{"compound": "aluminum nitride", "system": "complex of Ge on the Al site and Ti on the Al site, charge -1, spin 1/2, about Cs symmetry, nucleus: Al with 4 N at 1.86 to 1.90 Å, 3.32 Å from the atom with the most spin, mean of 2 alike", "method": "PBEsol on HSE06 geometries", "²⁷Al nuclear quadrupole coupling constant (NQCC) [MHz]": -2.48, "atomic spin population (Voronoi partitioning) [electrons]": 0.007}